1. ordered Cd0.5Zn0.5Se0.5S0.5 (No. 160): DFT (r2SCAN) binding energy of a hydrogen-like acceptor 136.7 meV, orbital radius of a hydrogen-like acceptor 5.3 Å, binding energy of a hydrogen-like donor 20.8 meV, orbital radius of a hydrogen-like donor 34.8 Å, static permittivity that screens a point charge 9.9
2. BaPbTeSe (No. 99): r2SCAN+rVV10 binding energy of a hydrogen-like acceptor 2.0 meV, orbital radius of a hydrogen-like acceptor 66.0 Å, binding energy of a hydrogen-like donor 2.1 meV, orbital radius of a hydrogen-like donor 58.1 Å, static permittivity that screens a point charge 62.9
3. LiBiSe2 (No. 227): DFT (r2SCAN) binding energy of a hydrogen-like acceptor 1.9 meV, orbital radius of a hydrogen-like acceptor 31.5 Å, static permittivity that screens a point charge 113.1
4. Tl4TiO4 (I-4): r2SCAN+rVV10 binding energy of a hydrogen-like acceptor 52.9 meV, orbital radius of a hydrogen-like acceptor 8.4 Å, static permittivity that screens a point charge 16.1